Calculated properties

r²SCAN run on wurtzite beryllium monoxide (P63mc, #186), F-vacancy pair (F_O–Va_O), in the lowest-lying minimum on its diffusion path (remark: a rival form or path lies close; not checked against measurements) finished: relaxation volume (charge +1, Fermi level at the valence band top) = 0.2 Å³, relaxation volume (charge +1, Fermi level at the conduction band bottom) = 8.1 Å³
ωB97X-D3(BJ) run on Sb(N(CH3)2)3(g) + N2H4(g) → Sb(N(CH3)2)2(NH2NH)(g) + HN(CH3)2(g) finished: reaction entropy at 298 K and 1 bar = 17.0 J/(mol K), zero-point contribution to the reaction enthalpy = -0.5 kJ/mol
r2SCAN+rVV10 run on I-covered Ge(100) at 4.7 I atoms/nm², starting from the clean p(2×2) buckled-dimer surface, simulation cell with a 1.28 nm² cross-section parallel to the surface finished: number of broken back bonds in the cell = 0
optB88-vdW on rev-vdW-DF2 geometries run on (111) face of bare nickel, ordered monolayer of the amine C4H11N (R-NH2 → RNH2*, R = butyl) (remark: not checked against measurements; a small difference, which magnifies errors) finished: reaction energy per added molecule (on going from 3.85 to 4.81 per nm², negative if favourable) = -1.3 eV, reaction energy per added molecule (on going from 4.81 to 5.50 per nm², negative if favourable) = -0.6 eV
r2SCAN+rVV10 run on adsorbed Sb monomer on ML 1T-SnS2 finished: distance to the nearest S atom (at the easiest hop's saddle) = 2.38 Å, height above the clean surface's outermost atom (at the easiest hop's saddle) = 2.13 Å, Bader charge (at the easiest hop's saddle) = 0.48 e, magnitude of its Hirshfeld spin moment (at the easiest hop's saddle) = 1.12 μB
r²SCAN run on amorphous indium-zinc oxide (1:2 In:Zn), O atom (bonded to 1 In and 3 Zn; to 2 In and 2 Zn without the defect; 2.00 Å from the defect) at an O vacancy (charge +2; the missing O was bonded to 5 Zn; nearest metals Zn at 2.0 Å, Zn at 2.1 Å, Zn at 2.1 Å, Zn at 2.5 Å and Zn at 2.5 Å) (remark: not checked against measurements; a learned potential made the glass; includes a lasting rearrangement of the glass; without the cell's charged background, about 0.2 eV higher per unit of positive charge; with the core hole its sign may differ) finished: initial-state O 1s binding-energy shift (relative to its element's mean in the defect-free film) = 0.31 eV, initial-state O 1s binding-energy shift (relative to the same atom without the defect) = 0.23 eV
DD-PBE0 on HSE06 geometries run on 4H-carborundum, As-Mg pair (As_Si–Mg_Si), 4H polytype, charge 0, spin 1/2, on the quasi-cubic site of Si and the quasi-cubic site of Si, about C1 symmetry, nucleus: Si with 4 C at 1.87 to 1.89 Å, 1.87 Å from the atom with the most spin (remark: the isotropic part lacks core polarization) finished: isotropic ²⁹Si hyperfine coupling a = 25.1 MHz, axial ²⁹Si hyperfine coupling b (A∥ = a + 2b) = 0.35 MHz
HSE06 on r2SCAN geometries run on amorphous indium-zinc oxide (1:3 In:Zn), Zn atom (bonded to 4 O; 2.67 Å from the defect) at interstitial H (charge -1; as H on metal; nearest metals Zn at 1.6 Å, Zn at 1.7 Å, Zn at 2.7 Å, In at 2.9 Å and Zn at 3.2 Å) (remark: such values missed their lab check; a learned potential made the glass; usually not the lowest form at this charge; includes a lasting rearrangement of the glass) finished: quadrupole coupling C_Q of ⁶⁷Zn = -8.2 MHz
HSE run on o-hafnium dioxide (Pca21, #29), substitutional N impurity at the O site (N_O), O sublattice position coordinated by 3 Hf atoms, mean separation 2.10 Å, total spin magnetization 0 μB (charge state +1), 1 μB (charge state 0) (remark: a lower electronic state was found; one vibration describes it poorly; such values missed their lab check) finished: Huang Rhys factor (charge +1, from the geometry of charge 0) = 36, effective phonon energy (charge +1, along the +1/0 configuration coordinate) = 57 meV, Huang Rhys factor (charge 0, from the geometry of charge +1) = 110, effective phonon energy (charge 0, along the +1/0 configuration coordinate) = 37 meV
r2SCAN+rVV10 run on short-circuited Pt(001)/BaTiO3(001)/Pt(001) capacitor with a tetragonal P4mm film, 17 cation planes thick, ending in TiO2, fcc Pt strained to fit the film, abrupt single-domain model, with Sn in place of all the outermost cations at its top interface, polarized toward the top interface, at the interface that the polarization points toward (remark: not checked against measurements) finished: distance from the film's outermost cations to the electrode's first plane = 2.17 Å, buckling of the electrode's first plane = 0.00 Å, Bader charge of the nearer half of the electrode = -1.30 e/nm², mean Bader charge of the film's outermost O = -1.22 e, greatest height of the film's O beyond its outermost cations = -0.47 Å
r2SCAN+rVV10 run on α-cristobalite SiO2(101) with 4.9 single silanols per nm², band of the O-H stretch of hydrogen-bonded OH bonded to Si (the lower in wavenumber of 2 such; one mode per cell) at the reacting site after the step Si-O-H* + HfCl4 → Si-O-HfCl3* + HCl (earlier: SiCl4 binds at O-H and loses Cl as HCl, then H2O replaces the grafted group's Cl with OH, releasing HCl (three times)), 1.6 nm² cell (remark: such values missed their lab check in r2SCAN+rVV10; the product may have lower forms) finished: harmonic wavenumber = 3368 cm-1, harmonic wavenumber with D in place of H = 2455 cm-1
RPBE on rescaled r2SCAN geometries run on PdSi (Pnma), free-standing 0.86 nm diameter [001] nanowire, 24 atoms per repeat, as Pd12Si12 (remark: this method missed its lab check on elements' work functions; partly reconstructed from the ideal cut) finished: work function = 4.62 eV
r2SCAN-D4//ωB97X-D3(BJ) run on gas-phase ion-pair formation e⁻ + SnCl2(NMe2) → SnCl2⁻ + NMe2⁺ (rearranged) + e⁻ (remark: not checked against measurements) finished: thermochemical threshold energy at 0 K = 5.43 eV
RPBE at r2SCAN's lattice run on cubic indium monophosphide (F-43m, #216), C-P pair (C_P–P_In), charge -1, C3v symmetry, local vibrational mode: the 2nd highest of 6, 2-fold degenerate finished: harmonic wavenumber (64-site cell, one k-point) = 423 cm-1
r2SCAN + one-dimensional multiphonon theory with HSE06 coupling run on β-trisilicon tetranitride, C-Hf pair (C_Si–Hf_Si), net magnetization 0 μB (q = -2), 1 μB (q = -3) (remark: it has rearranged away from the named sites; the repulsion is overstated; such values missed their lab check badly, and real capture can be far faster) finished: direct multiphonon capture cross-section at 300 K (electron capture at charge -2) = 5.5e-20 cm²
RPBE//rev-vdW-DF2 run on step SiH3Cl* → SiH3* + Cl* on Si-precovered CsCl-type RuSi(110) (Ru/Si termination, 14.4 Si nm⁻²), 0.97 nm² of surface per periodic cell (remark: it binds differently on the clean surface) finished: energy of the transition state less that on the clean surface, both relative to the gas = 1.12 eV